formula, space group, functional, electron effective mass [m_e]
CsRbK2Sb2O5, Cm, r²SCAN, 1.50
CeMnAsO, P4/nmm, r²SCAN, 4.00
RbSnPO4, P21/m, r²SCAN, 1.00
Rb4Cd2PbGe, Amm2, r²SCAN, 0.53
Nb4Rh5As5, I-4, r²SCAN, 0.60
CuP4S3I, Cmce, r2SCAN+rVV10, 2.10
Rb2YbMgBi2, P-4m2, r2SCAN+rVV10, 0.44
Co2Ge3Se3, R-3, r²SCAN, 1.70
NaAgZnCl4, Imma, r²SCAN, 0.36
Tl2UTe2Br2, P-1, r2SCAN+rVV10, 10.00
KNaNbOF5, P4/nmm, r²SCAN, 17.00
Cd4Te3Se, Pmm2, r2SCAN+rVV10, 0.10
BaTaNbS6, P3, r2SCAN+rVV10, 1.40
La(CO3)F, P-62m, r²SCAN, 24.00
ZrSe2, I4/m, r2SCAN+rVV10, 0.71
Fr3WH7, Fmm2, r²SCAN, 0.88
Co2O3, Pbcn, r2SCAN+U, 3.60
TlSnF7, P2_1/c, r²SCAN, 0.43
Rb2PbZnO4, I-4, r²SCAN, 0.43
CsLiPuSe3, Cmcm, r2SCAN+rVV10, 6.30
Tl2TbErSe4, P2/m, r2SCAN+rVV10, 0.89
PbAl2Se2S2, Cccm, r2SCAN+rVV10, 0.61
MnPS3, R-3, r2SCAN+rVV10, 1.30
C5H5Cl2CuNO, P2_1/c, r2SCAN+rVV10, 21.00
C4H9CaCl2N3O11, P-1, r2SCAN+rVV10, 7.50
Na2SrMg(PO4)2, P2_1/c, r²SCAN, 0.48
I3Cl, Cmc2_1, r2SCAN+rVV10, 3.00
Cu6TaNbS8, P-4m2, r²SCAN, 1.40
bulk Janus 3R-MoSeS, -, r2SCAN+rVV10, 0.68
Ba2P2Se6, P2_1/c, r2SCAN+rVV10, 1.10
InIrBr6, C2, r2SCAN+rVV10, 2.00
AlSiAs3, Pnma, r²SCAN, 0.28